GeVO4 (Cmmm) (at 600 K) was studied in r2SCAN+U, where its κ_L along a equals 10 W/m-K, its lattice thermal conductivity along [010] equals 12 W/m-K and its phonon thermal conductivity parallel to c equals 16 W/m-K.
La2OS2 (Pnma) (evaluated at temperature T = 600 K) was studied in r2SCAN, where its κ_L along a equals 0.85 W/m-K, its lattice thermal conductivity along [010] equals 2.5 W/m-K and its phonon thermal conductivity parallel to c equals 1.4 W/m-K.
Pb2Bi2Te5 (P-3m1) (at 300 K) was studied in r2SCAN+rVV10, where its κ_L along a equals 1.9 W/m-K, its lattice thermal conductivity along [010] equals 1.9 W/m-K and its phonon thermal conductivity parallel to c equals 0.70 W/m-K.
Within r2SCAN, Na3AgO2 (sodium silver oxide) (Ibam) (evaluated at temperature T = 300 K) is found to have a κ_L along a of 4.7 W/m-K, a lattice thermal conductivity along [010] of 3.6 W/m-K and a phonon thermal conductivity parallel to c of 4.8 W/m-K.
Within r2SCAN, ZnBeSe2 (zinc beryllium selenide) (P3m1) (evaluated at temperature T = 300 K) is found to have a lattice thermal conductivity of 22 W/m-K, a lattice thermal conductivity κ_pure of isotopically pure material of 24 W/m-K, a lattice contribution to the thermal conductivity with 100 nm grains of 10 W/m-K, a thermal diffusivity due to phonons of 12 mm²/s, a volumetric specific heat at constant volume of 1.84 MJ/(m³ K) and an anharmonic phonon linewidth as a percentage of phonon frequency (weighted by heat capacity) of 0.76.
ZnSeO3 (Pnma) (evaluated at temperature T = 300 K) was studied in r2SCAN, where its lattice thermal conductivity equals 2.0 W/m-K, its lattice thermal conductivity κ_pure of isotopically pure material equals 2.0 W/m-K, its lattice contribution to the thermal conductivity with 100 nm grains equals 1.8 W/m-K, its thermal diffusivity due to phonons equals 0.70 mm²/s, its volumetric specific heat at constant volume equals 2.83 MJ/(m³ K) and its anharmonic phonon linewidth as a percentage of phonon frequency (weighted by heat capacity) equals 4.9.
Within r2SCAN+rVV10, GaGeS (R-3m) (evaluated at temperature T = 600 K) is found to have a κ_L along a of 9.8 W/m-K, a lattice thermal conductivity along [010] of 9.8 W/m-K and a phonon thermal conductivity parallel to c of 1.4 W/m-K.
Within r2SCAN, the Ta-Pd compound TaPd (P4/nmm) (evaluated at temperature T = 600 K) (remark: metallic, and in good metals electrons carry most of the heat; by r2SCAN, their part is 50 W/(m K) at 300 K; the lattice part leaves out scattering by electrons, so may be too high) is found to have a κ_L along a of 8.4 W/m-K, a lattice thermal conductivity along [010] of 8.4 W/m-K and a phonon thermal conductivity parallel to c of 6.1 W/m-K.